Computed values

crystal; case; method; remark; O-Ga bond distance [Å]; O–Si bond length to the adsorbate [Å]
amorphous InGaZnO4 surface at a coverage of 6.9 OH per nm²; "surface O atom (bonded to Ga, and to Si of the adsorbate; 0.1 Å above the adsorbate-free surface's top heavy atom) beside the adsorbed product of the step O-H* + SiH3(NiPr2) → O-SiH3* + HNiPr2, adsorption density 0.86 nm⁻²"; r²SCAN+rVV10; "one small patch, and a learned potential made the glass; the surface is metastable, as it has a lower form; the product may have lower forms"; 1.79; 1.62